Calculated properties

ωB97M-V//PBE0-D3(BJ) run on gas-phase reaction ZnMeF → ZnF + Me (remark: this method missed its lab check) finished: bond dissociation enthalpy (BDE) at 298 K = 322.0 kJ mol⁻¹, ΔG_rxn at 298 K and 1 bar = 277 kJ mol⁻¹, ΔG_rxn at 500 K and 1 bar = 247 kJ mol⁻¹, ΔG_rxn at 700 K and 1 bar = 216 kJ mol⁻¹
r2SCAN-D4//PBE0-D3(BJ) run on gas-phase reaction InCl3(NHMe2) → InCl3 + HNMe2 (remark: this method missed its lab check) finished: bond dissociation enthalpy (BDE) at 298 K = 144.0 kJ mol⁻¹
ωB97M-V//PBE0-D3(BJ) run on the gas-phase reaction GaCl2(OSiH3) → GaCl2 + OSiH3 (remark: not checked against measurements) finished: bond dissociation enthalpy (BDE) at 298 K = 421.8 kJ mol⁻¹, ΔG_rxn at 298 K and 1 bar = 374 kJ mol⁻¹, ΔG_rxn at 500 K and 1 bar = 338 kJ mol⁻¹, ΔG_rxn at 700 K and 1 bar = 303 kJ mol⁻¹
r2SCAN-D4//PBE0-D3(BJ) run on gas-phase reaction SnH(NMe2)3 → SnH(NMe2)2 + NMe2 (remark: not checked against measurements) finished: bond dissociation enthalpy (BDE) at 298 K = 200.3 kJ mol⁻¹
CCSD(T)//PBE0-D3(BJ) run on gas-phase reaction SnMe3(SiMe3) → SnMe3 + SiMe3 finished: bond dissociation enthalpy (BDE) at 298 K = 287.3 kJ mol⁻¹
r2SCAN-D4//PBE0-D3(BJ) run on gas-phase reaction ZrMe(OMe)3 → Zr(OMe)3 + Me (remark: not checked against measurements) finished: bond dissociation enthalpy (BDE) at 298 K = 276.3 kJ mol⁻¹
CCSD(T)//PBE0-D3(BJ) run on gas-phase reaction WCl2 → WCl + Cl (remark: a ground state's spin is unsure) finished: bond dissociation enthalpy (BDE) at 298 K = 433.4 kJ mol⁻¹
ωB97M-V//PBE0-D3(BJ) run on gas-phase reaction HfI4 → HfI3 + I (remark: not checked against measurements) finished: bond dissociation enthalpy (BDE) at 298 K = 336.5 kJ mol⁻¹, ΔG_rxn at 298 K and 1 bar = 292 kJ mol⁻¹, ΔG_rxn at 500 K and 1 bar = 260 kJ mol⁻¹, ΔG_rxn at 700 K and 1 bar = 228 kJ mol⁻¹
ωB97M-V//PBE0-D3(BJ) run on gas-phase reaction Cu(dmae)2 → Cu(dmae) + dmae, dmae: 2-dimethylaminoethoxo (remark: not checked against measurements) finished: bond dissociation enthalpy (BDE) at 298 K = 353.5 kJ mol⁻¹, ΔG_rxn at 298 K and 1 bar = 287 kJ mol⁻¹, ΔG_rxn at 500 K and 1 bar = 241 kJ mol⁻¹, ΔG_rxn at 700 K and 1 bar = 195 kJ mol⁻¹
PBE0-D3(BJ) run on gas-phase reaction WF6(NHMe2) → WF6 + HNMe2 (remark: this method missed its lab check) finished: bond dissociation enthalpy (BDE) at 298 K = 60.1 kJ mol⁻¹, ΔS_rxn at 298 K and 1 bar = 176 J/(mol K)
CCSD(T)//PBE0-D3(BJ) run on gas-phase reaction Pd(allyl)(hfac) → Pd(allyl) + hfac, hfac: hexafluoroacetylacetonato (remark: not checked against measurements) finished: bond dissociation enthalpy (BDE) at 298 K = 440.9 kJ mol⁻¹
PBE0-D3(BJ) run on the gas-phase reaction FeCp(SiH3)(CO)2 → Fe(SiH3)(CO)2 + Cp (remark: not checked against measurements; a ground state's spin is unsure) finished: bond dissociation enthalpy (BDE) at 298 K = 404.5 kJ mol⁻¹, ΔS_rxn at 298 K and 1 bar = 224 J/(mol K)